[PBEsol ΔSCF on r2SCAN+rVV10 geometries] dried amorphous SiO2, with strained, exposed Si and 1.4 free OH per nm², C atom (bonded to 3 H and Si; C-Si 1.84 Å) of intact adsorbed SiMe2(NMe2)2, coverage 0.69 per nm² (remark: its lab check passed, but had no case like this; one small patch, and a learned potential made the glass; the surface is metastable, as it has a lower form): C 1s core ionization energy (relative to the vacuum level of the surface with no adsorbate, calibrated using one experimental peak) = 290.23 eV
[PBEsol on r2SCAN+rVV10 geometries] polar Pca2_1 Hf0.5Zr0.5O2(111) slab between the (0001) faces of two ruthenium electrodes shorted together, 6 cation planes thick, ordered alloy, hcp Ru strained to fit the film, abrupt single-domain model, polarization counted from cubic fluorite, with Ta in place of all the outermost cations and 1/2 O added for each outermost cation at its top interface, polarized toward the top interface (remark: not checked against measurements; the film became distorted at an interface): change in the top electron barrier on going from the stoichiometric to the off-stoichiometric interface = -0.64 eV
[r2SCAN+rVV10] slab model of the orthorhombic Pca21 HfO2 (111) surface (free-standing, 3 cation layers), without surface passivation, polar axis along [001] (remark: the same calculation in HSE06 missed its lab check; the k-mesh can miss a band edge): ionization energy from the bulk VBM at the positive polar surface = 6.82 eV, ionization energy from the bulk VBM at the negative polar surface = 8.01 eV
[r2SCAN+rVV10] Cl-substituted α-Al2O3(0001) (initially bare, 5.1 O replaced per nm², 2 Cl per replaced O), 1.37 nm² slab cell (remark: a rebuilt layer, which a real surface needn't reach): mean QTAIM (Bader) atomic charge in the starting surface, surface Al subsequently bonded to 1 added Cl = 2.58 e, mean QTAIM (Bader) atomic charge of surface Al in the modified surface, 1 added Cl attached = 2.57 e, mean Al–O back-bond length before modification, for back bonds that stay intact, surface Al bonded to 1 of the added Cl = 1.847 Å, final mean length of surviving Al–O back bonds at surface Al coordinated by 1 added Cl = 1.853 Å